DFT results

When BaZn4Ge3 in P4/mmm is calculated with r2SCAN (remark: metallic, and in good metals electrons carry most of the heat), the Pugh's ductility index (B/G) is 1.69, the longitudinal speed of sound is 4.26 km s⁻¹, the transverse elastic wave velocity vt is 2.45 km s⁻¹, the average speed of sound is 2.72 km s⁻¹, the TD is 298 K and the κph,min is 0.69 W/(m·K).
We ran r2SCAN on Pd5SbTe in P4/mmm (remark: metallic, and in good metals electrons carry most of the heat) and found that its Pugh's ductility index (B/G) is 5.47, its longitudinal speed of sound is 3.97 km s⁻¹, its transverse elastic wave velocity vt is 1.52 km s⁻¹, its average speed of sound is 1.72 km s⁻¹, its TD is 196 K and its κph,min is 0.57 W/(m·K).